First-principles data

Within transition-state theory on r2SCAN+rVV10, the reaction OH* + MeSH → SMe* + H2O (MeSH = methanethiol) on SiOCH model surface of methylated a-SiO2 (2.8 Si-CH3/nm², 1.4 OH/nm²) (1.45 nm² slab cell, gas phase at 10 Pa) (remark: this method missed its lab check on sticking probabilities; one patch of a glass that a learned potential made; the slab may have a lower form; with estimated vibrations) is found to have an Arrhenius Ea of the reaction from the adsorbed state at 250 °C of 1.54 eV, a log₁₀ of the Arrhenius prefactor for the surface reaction starting from the adsorbed state, in s⁻¹, at 250 °C of 11.2, a log10 of the rate constant from the adsorbed state in s⁻¹ at 250 °C of -3.7, a log10(k_rev/s⁻¹) at 250 °C of 4.6 and a log10 of the fraction of impinging molecules that react at 250 °C of -15.0.
Within transition-state theory on rev-vdW-DF2//r2SCAN+rVV10, the reaction N-H* + HfCl4 → N-HfCl3* + HCl at a full inhibitor layer of 2,2,6,6-tetramethyl-3,5-heptanedione (enol) (bound by Hthd + NH2* → C11H19O2* + NH3; 1.7 per nm²) on amorphous Si3N4 with 4.3 NH2 and 4.3 NH per nm² (1.16 nm² cell, gas at 10 Pa) (remark: not checked against measurements; a higher saddle may lie on the way; its edge-sharing tetrahedra may be unusually reactive; one patch of a glass that a learned potential made; the slab has a lower form; with estimated vibrations) is found to have an Arrhenius Ea of the reaction from the adsorbed state at 250 °C of 2.68 eV, a log10 of the rate constant from the adsorbed state in s⁻¹ at 250 °C of -15.1 and a log10 of the fraction of impinging molecules that react at 250 °C of -29.1.